the study of adsorption in BEEF-vdW (on RPBE's structures) predicts that the (111) surface of Cu2PdGa [P4/mmm] has a BEEF-vdW ensemble uncertainty in the C adsorption energy of 0.38 eV, a BEEF-vdW ensemble standard deviation of the CH3 adsorption energy of 0.13 eV and a standard deviation of E_ads(C) − E_ads(CH3) over the BEEF-vdW ensemble of 0.38 eV.